Relaxed structures from a DFT study of an O vacancy near the interface of orthorhombic HfO2(100) on amorphous Al2O3

They can include metastable forms and reference structures, such as a clean host or a free molecule. Learned potentials proposed many of the starting structures, and made any amorphous part.

A periodic cell (Al54Hf50O180, charge -2), relaxed in HSE06:
284
Lattice="11.2608 0 0 0.0512 11.2991 0 0 0 24.4026" pbc="T T T"
O 6.162 1.583 0.126
O 1.373 3.401 0.146
O 7.088 3.951 0.07
O 3.601 8.137 0.096
O 7.511 8.62 0.093
O 4.481 10.718 0.079
O 4.668 4.454 0.246
O 8.598 6.072 0.17
O 10.029 10.044 0.36
O 8.904 2.163 0.465
O 11.085 6.462 0.52
O 1.807 10.956 0.527
Hf 6.351 11.083 1.023
Hf 1.874 1.668 1.128
Hf 4.129 6.357 1.06
Hf 8.82 4.219 1.169
Hf 11.046 8.334 1.224
Hf 1.052 5.051 1.426
Hf 5.462 2.997 1.502
Hf 7.544 7.175 1.514
Hf 3.24 9.679 1.453
Hf 9.828 0.62 1.568
O 3.724 1.791 1.798
O 1.542 8.519 2.045
O 8.129 10.913 1.971
O 10.602 3.982 2.072
O 5.913 6.156 2.23
O 9.437 7.876 2.416
O 5.067 10.138 2.437
O 0.421 1.141 2.486
O 2.791 5.615 2.515
O 7.273 3.369 2.557
O 5.974 1.18 2.743
O 3.864 7.927 2.677
O 1.634 3.374 2.754
O 8.339 5.619 2.786
O 10.541 10.203 2.799
O 0.401 6.303 3.117
O 7.112 8.503 3.093
O 9.364 1.733 3.23
O 4.855 3.937 3.232
O 2.634 10.795 3.169
Hf 8.794 9.61 3.721
Hf 11.153 2.851 3.804
Hf 2.133 7.349 3.753
Hf 4.241 0.545 3.871
Hf 6.566 5.074 3.852
Hf 7.506 1.785 4.077
Hf 9.873 6.309 4.103
Hf 5.342 8.545 4.051
Hf 0.794 10.76 4.121
Hf 3.034 4.054 4.161
O 3.153 2.038 4.639
O 0.897 8.733 4.585
O 7.647 11.041 4.61
O 9.955 4.278 4.653
O 5.441 6.556 4.699
O 0.234 1.213 5.116
O 2.41 5.808 5.132
O 9.187 8.042 5.073
O 4.768 10.232 5.068
O 6.913 3.492 5.168
O 3.52 8.084 5.294
O 10.185 10.316 5.325
O 5.749 1.267 5.415
O 1.275 3.523 5.375
O 8.055 5.78 5.362
O 8.832 2.001 5.813
O 4.358 4.322 5.836
O 11.068 6.522 5.833
O 6.628 8.785 5.799
Hf 2.068 1.362 6.357
Hf 8.713 4.041 6.38
Hf 4.204 6.378 6.396
Hf 11.017 8.65 6.362
Hf 6.473 10.813 6.379
Hf 3.126 9.756 6.567
Hf 9.992 0.596 6.693
Hf 0.967 5.063 6.724
Hf 7.772 7.379 6.697
Hf 5.466 2.897 6.75
O 10.492 3.97 7.311
O 6.062 6.251 7.253
O 1.556 8.454 7.264
O 8.281 10.783 7.296
O 3.747 1.927 7.41
O 2.756 5.639 7.692
O 9.519 7.953 7.747
O 0.446 1.183 7.76
O 7.253 3.414 7.755
O 5.004 10.192 7.779
O 6.123 1.157 8.02
O 8.431 5.663 7.971
O 3.91 7.914 7.964
O 10.61 10.174 7.983
O 1.512 3.524 8.174
O 2.627 10.958 8.286
O 7.161 8.503 8.443
O 9.364 1.742 8.468
O 4.93 4.019 8.51
O 0.399 6.27 8.462
Hf 2.131 7.351 8.947
Hf 4.376 0.61 8.966
Hf 11.051 2.868 9.031
Hf 6.611 5.167 8.987
Hf 8.821 9.687 9.021
Hf 0.817 10.826 9.244
Hf 3.093 3.99 9.329
Hf 9.865 6.387 9.314
Hf 5.349 8.57 9.336
Hf 7.579 1.857 9.388
O 5.371 6.533 9.83
O 0.964 8.809 9.872
O 3.21 1.966 9.966
O 10.044 4.374 10.014
O 7.699 11.13 9.958
O 2.461 5.722 10.225
O 0.187 1.214 10.318
O 7.002 3.598 10.339
O 9.271 8.113 10.389
O 8.038 5.883 10.525
O 4.715 10.33 10.464
O 3.519 8.055 10.629
O 10.28 10.409 10.573
O 5.729 1.352 10.677
O 1.332 3.465 10.775
O 6.725 8.875 11.002
O 2.119 10.896 11.12
O 8.861 2.049 11.152
O 4.362 4.253 11.24
O 11.094 6.625 11.168
Hf 1.889 1.575 11.503
Hf 8.604 4.168 11.619
Hf 4.096 6.277 11.586
Hf 11.032 8.732 11.58
Hf 6.5 10.835 11.647
Hf 0.808 5.056 11.876
Hf 7.841 7.412 11.92
Hf 9.992 0.632 12.114
Hf 3.386 9.534 12.062
Hf 5.328 2.742 12.166
O 5.89 6.799 12.341
O 3.418 1.966 12.749
O 10.415 4.118 12.651
O 2.372 5.914 12.717
O 8.406 10.654 12.652
O 1.5 8.519 12.752
O 0.412 1.63 12.924
O 7.087 3.409 12.941
O 8.319 5.71 13.075
O 9.651 8.08 13.077
O 11.067 10.321 13.063
O 6.118 0.937 13.164
O 5.193 9.803 13.168
O 3.811 7.714 13.404
O 7.372 8.237 13.808
O 9.403 1.956 13.887
Al 10.936 2.966 13.92
O 1.377 3.868 13.9
Al 5.618 7.776 13.866
O 2.852 10.43 13.857
Al 2.111 7.158 14.006
Al 8.66 9.492 14.018
O 4.409 3.78 14.14
Al 1.189 9.891 14.143
Al 2.892 2.886 14.169
Al 7.895 2.715 14.318
O 0.315 6.356 14.431
Al 7.665 5.715 14.705
Al 10.128 7.33 14.676
Al 6.38 0.33 14.78
O 5.92 6.068 14.792
Al 4.204 9.926 14.948
Al 4.465 5.157 15.182
O 7.766 10.521 15.218
O 2.756 5.817 15.345
O 1.577 8.409 15.255
O 8.074 4.12 15.391
Al 0.97 4.954 15.371
O 10 9.02 15.358
O 6.977 1.804 15.457
O 2.342 2.105 15.546
O 5.255 8.503 15.464
O 10.776 3.851 15.572
O 0.768 10.946 15.598
O 8.892 6.579 15.705
O 5.057 11.289 15.768
Al 1.644 0.901 16.483
O 3.234 9.913 16.48
Al 10.977 9.921 16.544
Al 9.343 3.961 16.634
O 4.428 4.878 16.938
Al 2.211 8.618 16.908
Al 8.182 10.262 16.908
Al 6.093 8.116 16.968
Al 7.3 1.979 17.146
O 1.158 5.224 17.196
O 9.046 2.307 17.268
O 7.826 8.596 17.293
Al 2.909 5.657 17.444
O 6.625 6.436 17.421
O 9.778 10.846 17.411
Al 4.335 10.966 17.452
Al 8.53 6.854 17.625
O 7.266 0.288 17.716
O 0.456 1.374 17.733
O 3.087 7.372 17.747
O 2.778 0.636 17.828
O 0.725 9.146 17.779
O 6.423 3.212 17.854
Al 5.915 4.84 17.898
O 5.327 9.387 17.904
O 8.975 5.062 17.963
Al 10.055 1.17 18.216
O 10.285 7.148 18.224
Al 0.204 5.844 18.561
O 5.035 0.303 18.978
Al 1.633 1.089 19.141
O 3.094 5.338 19.272
Al 0.042 8.324 19.276
Al 6.864 0.114 19.431
O 1.206 6.986 19.456
Al 4.985 9.2 19.593
O 1.666 2.846 19.712
O 5.83 4.918 19.664
O 7.956 6.78 19.713
Al 3.043 7.226 19.739
O 10.15 2.122 19.756
O 10.81 4.738 19.761
O 4.976 7.46 19.847
O 3.209 9.178 19.819
Al 9.003 5.135 19.949
O 0.523 11.147 19.945
O 8.751 0.188 19.959
O 9.785 8.875 20.118
Al 3.038 3.881 20.222
O 6.776 1.628 20.338
O 4.426 2.83 20.322
O 8.081 3.7 20.304
Al 6.284 6.437 20.335
O 6.394 9.997 20.343
Al 4.423 1.077 20.427
Al 0.082 3.204 20.392
O 2.741 0.555 20.481
Al 6.245 3.372 20.497
Al 8.559 1.979 20.62
Al 10.209 10.556 20.643
Al 2.047 10.212 20.728
O 0.816 8.916 20.951
Al 8.875 7.673 21.145
O 9.284 5.969 21.565
O 3.018 7.154 21.776
O 4.971 0.303 21.947
O 2.5 4.29 21.909
O 7.7 8.685 22.014
O 0.21 2.756 22.093
O 6.393 6.22 22.066
Al 6.295 10.264 22.106
O 6.208 3.486 22.299
O 8.702 2.052 22.382
O 0.465 6.335 22.429
Al 0.27 8.09 22.394
O 2.767 10.07 22.396
O 10.257 10.555 22.386
O 5.272 8.852 22.523
Al 2.122 5.89 22.641
Al 3.575 8.525 22.786
Al 1.78 2.981 22.895
O 9.821 7.973 22.868
Al 3.625 0.146 23.105
Al 6.562 7.742 23.102
Al 10.02 5.979 23.305
O 2.711 1.602 23.368
Al 7.287 2.465 23.441
Al 10.141 2.466 23.404
Al 6.023 4.946 23.418
Al 8.789 9.556 23.401
O 7.388 10.829 23.395
O 10.001 4.205 23.78
O 0.807 8.917 23.811
Al 0.248 10.656 23.801
O 11.098 1.111 24.219
O 5.877 6.647 24.311
O 2.42 5.813 24.357

A periodic cell (Al108Hf100O361, charge +2), relaxed in HSE06:
569
Lattice="11.312 11.2991 0 -11.2096 11.2991 0 0 0 24.4026" pbc="T T T"
O -4.121 15.248 0.034
O 7.137 15.241 0.025
O -7.658 8.145 0.106
O -3.795 8.67 0.109
O 7.474 8.683 0.131
O -6.792 10.739 0.084
O 4.485 10.747 0.13
O -5.032 12.888 0.078
O 6.229 12.891 0.092
O 1.375 3.403 0.156
O -2.675 6.086 0.151
O 3.586 8.168 0.154
O 1.424 14.694 0.162
O -6.531 15.775 0.237
O 4.722 15.766 0.23
O -2.632 17.401 0.158
O -1.228 10.04 0.36
O 10.041 10.05 0.378
O -0.165 6.459 0.527
O -9.457 10.952 0.534
O 1.817 10.958 0.549
O -2.258 13.488 0.493
O 9.04 13.489 0.528
O -0.134 17.743 0.543
Hf -4.883 11.052 0.902
Hf 6.406 11.067 0.939
Hf 4.171 17.657 1.043
Hf -2.428 4.23 1.128
Hf 4.133 6.359 1.052
Hf -9.309 12.953 1.107
Hf 1.957 12.961 1.117
Hf -2.378 15.545 1.123
Hf -0.211 8.316 1.223
Hf -0.16 19.623 1.204
Hf 1.07 5.065 1.399
Hf -8.03 9.688 1.448
Hf -5.683 14.321 1.45
Hf 1.107 16.353 1.415
Hf -3.757 7.171 1.47
Hf 3.242 9.714 1.494
Hf -1.414 11.921 1.485
Hf 9.904 11.918 1.549
Hf 5.581 14.334 1.458
Hf -3.692 18.497 1.501
O -7.447 13.106 1.815
O 3.813 13.107 1.853
O -3.148 10.898 1.951
O 8.146 10.911 1.983
O -0.665 4.088 2.111
O -0.61 15.287 2.089
O 1.579 19.847 2.066
O -5.371 6.125 2.214
O 5.904 6.155 2.227
O 1.486 8.686 2.174
O -1.87 7.893 2.375
O -6.184 10.172 2.449
O 0.437 12.423 2.418
O -1.787 19.207 2.419
O 0.436 1.158 2.486
O 2.789 5.647 2.515
O 5.072 10.197 2.523
O -3.895 14.688 2.542
O 7.348 14.706 2.549
O 2.845 16.906 2.516
O -7.417 7.953 2.714
O -5.164 12.506 2.681
O 6.105 12.513 2.68
O 1.626 3.394 2.758
O -2.931 5.647 2.778
O 3.83 7.983 2.754
O -0.784 10.182 2.785
O 1.677 14.645 2.783
O -2.863 16.943 2.771
O -0.657 21.535 2.842
O 0.398 6.471 3.102
O -4.202 8.487 3.094
O 7.079 8.512 3.125
O -8.603 10.874 3.133
O 0.449 17.645 3.127
O 2.649 10.943 3.198
O -1.808 12.997 3.233
O 9.435 13.063 3.23
O -6.315 15.226 3.216
O 4.932 15.208 3.242
Hf -2.56 9.593 3.649
Hf 8.78 9.63 3.681
Hf -6.873 11.923 3.693
Hf 4.391 11.972 3.719
Hf -0.145 2.887 3.766
Hf -4.683 5.11 3.842
Hf 2.126 7.408 3.804
Hf -0.107 14.148 3.757
Hf -4.613 16.392 3.835
Hf 2.153 18.7 3.768
Hf 0.723 10.792 3.896
Hf -1.414 6.338 4.045
Hf 3.071 4.048 4.082
Hf -5.973 8.611 4.077
Hf 5.314 8.619 4.103
Hf -10.445 10.86 4.093
Hf -3.669 13.117 4.051
Hf 7.59 13.13 4.062
Hf 3.118 15.379 4.097
Hf -1.364 17.649 4.064
O -3.548 11.061 4.628
O 7.676 11.052 4.636
O -8.031 13.295 4.619
O -1.222 15.61 4.648
O 1 20.121 4.649
O -1.257 4.337 4.687
O -5.83 6.574 4.695
O 5.48 6.568 4.692
O 3.221 13.305 4.703
O 1.194 9 4.797
O 0.162 1.296 5.121
O 2.431 5.786 5.094
O -2.034 8.092 5.05
O -6.572 10.363 5.106
O 0.545 12.451 5.094
O 2.469 17.127 5.117
O -2.044 19.395 5.084
O 4.526 10.38 5.204
O -4.254 14.808 5.171
O 6.966 14.834 5.172
O -5.4 12.585 5.347
O 5.835 12.587 5.344
O 1.323 3.532 5.381
O -3.181 5.817 5.355
O 3.602 8.003 5.39
O -7.712 8.098 5.357
O -0.875 10.347 5.373
O 10.326 10.349 5.405
O 1.325 14.899 5.384
O -3.124 17.105 5.356
O -0.102 6.611 5.77
O -4.645 8.825 5.782
O 6.543 8.841 5.832
O -9.181 11.051 5.838
O -2.279 13.331 5.777
O 8.853 13.33 5.824
O -6.863 15.546 5.82
O -0.146 17.879 5.812
O 4.346 15.58 5.854
Hf -2.543 4.072 6.396
Hf 4.259 6.246 6.374
Hf -0.276 8.613 6.381
Hf -4.771 10.847 6.368
Hf 6.497 10.871 6.387
Hf -9.252 13.082 6.386
Hf -2.469 15.373 6.379
Hf 4.265 17.647 6.391
Hf -0.247 19.926 6.38
Hf 1.995 13.306 6.457
Hf 0.973 5.123 6.699
Hf -3.517 7.392 6.7
Hf -8.01 9.661 6.732
Hf -1.26 11.883 6.713
Hf 10.004 11.926 6.713
Hf -5.704 14.135 6.738
Hf 5.531 14.171 6.726
Hf 1.002 16.496 6.723
Hf -3.462 18.694 6.701
Hf 3.389 9.46 6.833
O -5.198 6.239 7.245
O 6.08 6.214 7.245
O -0.717 3.98 7.296
O 1.56 8.557 7.326
O -2.952 10.778 7.292
O 8.281 10.785 7.308
O -7.426 12.999 7.294
O 3.82 13.017 7.283
O -0.651 15.279 7.296
O 1.58 19.847 7.29
O 0.476 1.125 7.72
O 2.738 5.654 7.681
O -1.739 7.93 7.728
O 0.553 12.417 7.652
O -3.929 14.684 7.739
O 7.3 14.703 7.748
O 2.786 16.968 7.702
O -1.696 19.235 7.748
O 5.094 10.128 7.849
O -6.206 10.166 7.774
O 1.627 3.379 8.024
O -2.831 5.651 7.959
O -7.361 7.927 7.971
O 3.931 7.891 7.995
O -0.619 10.156 7.989
O -5.065 12.432 8.007
O 6.166 12.444 8.005
O 1.678 14.706 8.021
O -2.768 16.951 7.955
O -0.588 21.473 7.999
O 2.668 10.818 8.263
O 0.4 6.26 8.437
O -4.086 8.484 8.44
O 7.189 8.453 8.461
O -8.555 10.756 8.495
O -1.805 13.038 8.465
O 9.437 13.062 8.475
O -6.293 15.264 8.464
O 4.956 15.268 8.474
O 0.449 17.576 8.456
Hf -0.174 2.852 9.022
Hf -4.645 5.134 8.989
Hf 2.116 7.316 9.009
Hf -6.819 11.864 9.027
Hf 4.439 11.876 9.014
Hf -0.149 14.161 9.027
Hf -4.574 16.422 8.989
Hf 2.185 18.67 8.991
Hf -2.421 9.667 9.056
Hf 8.843 9.679 9.059
Hf -1.403 6.351 9.339
Hf -10.421 10.773 9.291
Hf 0.861 10.757 9.269
Hf -1.358 17.674 9.345
Hf 3.118 3.967 9.353
Hf -5.877 8.537 9.385
Hf 5.432 8.525 9.443
Hf -3.613 13.126 9.407
Hf 7.639 13.135 9.411
Hf 3.174 15.311 9.375
O -5.904 6.498 9.812
O 5.379 6.484 9.819
O 0.969 8.766 9.906
O -8.01 13.243 9.924
O 3.243 13.256 9.893
O 0.991 20.067 9.91
O -1.221 4.335 9.985
O -3.551 11.105 9.958
O 7.687 11.11 9.957
O -1.172 15.637 9.977
O 2.464 5.696 10.219
O 0.283 12.49 10.224
O 2.494 17.031 10.227
O 0.202 1.199 10.28
O -4.199 14.869 10.323
O 7.039 14.877 10.334
O -1.979 8.086 10.385
O -1.942 19.396 10.402
O -3.22 5.857 10.514
O -6.521 10.3 10.479
O 4.724 10.302 10.479
O -3.163 17.155 10.519
O -7.738 8.038 10.629
O 3.532 8.016 10.631
O -0.964 10.388 10.583
O 10.277 10.392 10.6
O 1.315 3.462 10.695
O -5.474 12.63 10.682
O 5.764 12.635 10.68
O 1.363 14.767 10.685
O -4.507 8.851 10.988
O 6.751 8.858 11.016
O 2.138 10.886 11.094
O -2.333 13.316 11.136
O -0.164 6.586 11.158
O -9.16 10.885 11.174
O 8.894 13.315 11.151
O -6.853 15.511 11.205
O 4.386 15.528 11.202
O -0.142 17.885 11.177
Hf -9.34 12.857 11.503
Hf 1.925 12.859 11.472
Hf -2.668 4.139 11.631
Hf 4.101 6.245 11.607
Hf -0.235 8.709 11.622
Hf -2.611 15.436 11.631
Hf 4.137 17.57 11.607
Hf -0.19 20.014 11.631
Hf -4.767 10.808 11.678
Hf 6.49 10.827 11.687
Hf 0.801 5.021 11.89
Hf -3.412 7.382 11.94
Hf 0.851 16.331 11.885
Hf -3.349 18.676 11.958
Hf -7.881 9.511 12.094
Hf 3.386 9.5 12.088
Hf -1.245 11.897 12.156
Hf 10.02 11.909 12.158
Hf -5.89 14.015 12.205
Hf 5.37 14.032 12.198
O -5.373 6.795 12.322
O 5.894 6.79 12.328
O -0.858 4.088 12.637
O -0.804 15.384 12.633
O 2.372 5.893 12.702
O 1.505 8.498 12.75
O -2.858 10.624 12.673
O 8.391 10.637 12.678
O -7.808 13.256 12.733
O 3.448 13.26 12.711
O 2.416 17.196 12.71
O 1.549 19.8 12.761
O 0.398 1.625 12.907
O 0.451 12.923 12.874
O -4.108 14.665 12.935
O 7.142 14.679 12.941
O -2.959 5.68 13.068
O -1.609 8.053 13.088
O -6.062 9.771 13.143
O 5.194 9.782 13.144
O -0.179 10.306 13.066
O -2.906 16.975 13.076
O -1.561 19.356 13.103
O -0.146 21.607 13.083
O -5.112 12.212 13.178
O 6.144 12.23 13.183
O -7.456 7.685 13.389
O 3.812 7.684 13.388
O -3.892 8.206 13.816
O 7.367 8.216 13.82
O -1.868 1.942 13.891
Al -0.333 2.955 13.929
O 1.366 3.857 13.871
Al -5.653 7.759 13.868
Al 5.612 7.753 13.875
O -8.402 10.406 13.874
O 2.856 10.411 13.858
O -1.806 13.228 13.886
Al -0.273 14.247 13.919
O 1.416 15.152 13.867
Al 2.112 7.129 14.014
Al 2.156 18.432 14.021
Al -2.618 9.466 14.057
Al 8.643 9.478 14.06
Al 2.93 14.17 14.148
O -6.797 15.068 14.105
O 4.457 15.062 14.099
Al 2.884 2.882 14.159
Al 1.192 9.878 14.169
Al 1.24 21.182 14.173
Al -3.305 14.008 14.341
Al 7.944 14.015 14.344
O 0.324 6.338 14.416
O 0.37 17.637 14.424
Al -3.6 5.725 14.714
Al -1.109 7.325 14.701
Al -3.543 17.016 14.724
Al -1.056 18.633 14.715
O -5.354 6.053 14.768
O 5.914 6.053 14.777
Al -4.837 11.632 14.81
Al 6.422 11.64 14.813
Al -7.069 9.916 14.987
Al 4.192 9.921 14.979
Al 4.465 5.137 15.18
O -3.509 10.514 15.233
O 7.752 10.524 15.24
Al 4.512 16.432 15.172
O 2.755 5.789 15.322
O 1.584 8.391 15.254
O 2.803 17.086 15.324
O 1.627 19.692 15.263
O -3.198 4.128 15.394
Al 0.976 4.941 15.376
O -1.255 9.021 15.357
O -3.135 15.419 15.395
Al 1.022 16.235 15.374
O -1.209 20.328 15.372
O -6.02 8.493 15.458
O 5.24 8.495 15.459
O -4.247 13.113 15.471
O 7.006 13.12 15.48
O -8.878 13.413 15.535
O 2.373 13.393 15.519
O -0.489 3.85 15.562
O -10.492 10.949 15.608
O 0.766 10.941 15.603
O -0.435 15.137 15.559
O -2.357 6.573 15.704
O -2.308 17.876 15.709
O -6.219 11.289 15.776
O 5.041 11.29 15.777
O -8.046 9.917 16.501
O 3.212 9.921 16.493
Al -9.551 12.203 16.489
Al 1.703 12.196 16.49
Al -1.921 3.983 16.631
Al -0.293 9.93 16.558
Al -1.861 15.27 16.639
Al -0.24 21.238 16.565
O 4.426 4.862 16.931
Al 2.202 8.611 16.917
Al -3.092 10.267 16.931
Al 8.171 10.273 16.937
O 4.477 16.154 16.924
Al 2.25 19.911 16.924
Al -5.173 8.113 16.966
Al 6.089 8.116 16.967
O -2.22 2.326 17.249
O 1.16 5.222 17.196
Al -3.915 13.289 17.165
Al 7.343 13.289 17.174
O 1.206 16.519 17.193
O -3.438 8.593 17.29
O 7.823 8.6 17.295
O -2.167 13.616 17.26
O -4.64 6.432 17.397
O -1.492 10.855 17.42
O 9.771 10.868 17.428
Al 2.961 16.94 17.45
O -4.586 17.735 17.401
Al 2.912 5.644 17.459
Al -6.933 10.967 17.465
Al 4.325 10.966 17.466
Al -2.736 6.859 17.637
Al -2.684 18.161 17.636
O 0.472 1.392 17.728
O 3.086 7.364 17.743
O -3.951 11.599 17.729
O 7.312 11.6 17.745
O 0.516 12.674 17.733
O 3.138 18.659 17.738
O 0.715 9.141 17.781
O -8.421 11.954 17.838
O 2.84 11.957 17.837
O 0.766 20.448 17.787
O -5.937 9.389 17.889
O 5.319 9.387 17.891
O -4.793 14.506 17.909
O 6.462 14.5 17.927
Al -5.295 16.145 17.893
Al 5.962 16.141 17.889
O -2.312 5.062 17.966
O -2.25 16.364 17.966
Al -1.189 1.209 18.175
O -0.976 7.136 18.233
Al -1.146 12.487 18.197
O -0.928 18.444 18.233
Al 0.212 5.839 18.572
Al 0.259 17.143 18.566
O -6.18 11.571 18.999
O 5.074 11.555 19.012
Al -9.573 12.395 19.151
Al 1.688 12.393 19.152
O 3.09 5.34 19.278
Al 0.041 8.319 19.28
O 3.141 16.637 19.271
Al 0.088 19.621 19.282
Al -4.342 11.407 19.444
O 1.208 6.987 19.469
Al 6.916 11.397 19.46
O 1.258 18.288 19.461
Al -6.288 9.218 19.577
Al 4.966 9.225 19.58
O -1.131 2.095 19.75
O 1.653 2.845 19.725
O -3.319 6.79 19.702
Al 3.043 7.238 19.733
O 1.709 14.147 19.718
O -5.391 16.243 19.655
O 5.867 16.242 19.65
O -3.27 18.095 19.707
Al 3.094 18.53 19.726
O -0.464 4.723 19.753
O -6.299 7.478 19.844
O -8.064 9.186 19.812
O 3.192 9.188 19.818
O -1.067 13.412 19.753
O -0.408 16.037 19.762
Al -2.27 5.125 19.932
O 4.958 7.482 19.852
Al -2.215 16.435 19.937
O 0.524 11.149 19.955
O -10.739 11.153 19.955
O -2.481 11.478 19.997
O 8.756 11.462 20.043
O -1.476 8.874 20.118
O -1.427 20.176 20.128
Al 3.029 3.88 20.219
Al 3.083 15.179 20.216
O -3.188 3.687 20.3
Al -4.992 6.454 20.322
Al 6.266 6.459 20.327
O -4.858 9.976 20.334
O -6.789 14.131 20.295
O 4.468 14.126 20.29
O -3.135 14.998 20.299
Al 0.061 3.188 20.386
O 6.39 9.969 20.353
Al -6.787 12.383 20.424
Al 4.474 12.378 20.437
O -4.447 12.925 20.353
O 6.8 12.918 20.363
Al 0.123 14.502 20.386
Al -4.976 14.677 20.43
Al 6.28 14.672 20.415
O -8.469 11.863 20.503
O 2.789 11.864 20.511
Al -1.055 10.557 20.639
Al 10.203 10.562 20.647
Al -2.659 13.275 20.614
Al 8.593 13.261 20.628
Al -9.223 10.217 20.724
Al 2.04 10.219 20.738
O 0.815 8.918 20.968
O 0.863 20.218 20.958
Al -2.398 7.671 21.117
Al -2.356 18.98 21.124
O -1.987 5.973 21.549
O -1.939 17.284 21.556
O 3.02 7.166 21.806
O 3.067 18.454 21.787
O 2.5 4.283 21.917
O -6.23 11.608 21.947
O 2.556 15.584 21.917
O -3.552 8.688 22.025
O 7.709 8.701 22.043
O 5.029 11.609 21.969
O 0.192 2.749 22.097
O -4.882 6.247 22.059
Al -4.963 10.264 22.078
Al 6.298 10.265 22.099
O 0.259 14.061 22.096
O -4.828 17.556 22.066
O 6.207 14.823 22.243
O -5.037 14.827 22.253
O 0.462 6.329 22.436
Al 0.272 8.085 22.398
O -8.51 10.074 22.405
O 2.754 10.08 22.426
O -1.011 10.529 22.389
O 10.255 10.541 22.4
O -2.524 13.367 22.387
O 8.726 13.364 22.404
O 0.508 17.634 22.441
Al 0.317 19.39 22.39
O -5.997 8.876 22.534
Al 2.123 5.886 22.627
O 5.262 8.883 22.572
Al 2.168 17.186 22.63
Al -7.695 8.529 22.781
Al 3.562 8.534 22.816
Al 1.766 2.976 22.887
O -1.437 7.96 22.889
Al 1.831 14.277 22.894
O -1.387 19.268 22.904
Al -4.713 7.762 23.088
Al 6.554 7.769 23.106
Al -7.589 11.449 23.08
Al 3.683 11.446 23.116
Al -1.247 5.986 23.268
Al -3.99 13.796 23.333
Al 7.244 13.793 23.32
Al -1.199 17.296 23.275
Al -1.128 2.466 23.408
Al -2.454 9.545 23.375
Al 8.81 9.562 23.391
O -3.867 10.839 23.375
O 7.394 10.848 23.396
O -8.5 12.904 23.395
O 2.775 12.909 23.418
Al -1.068 13.774 23.386
Al -5.189 16.277 23.381
Al 6.064 16.27 23.375
O -1.252 4.218 23.776
O 0.813 8.9 23.837
Al 0.255 10.641 23.783
O -1.209 15.522 23.771
O 0.863 20.205 23.821
Al 0.31 21.948 23.79
O -0.144 1.103 24.212
O -0.111 12.393 24.181
O -5.379 6.663 24.312
O 5.881 6.673 24.32
O 2.428 5.823 24.353
O 2.46 17.112 24.36
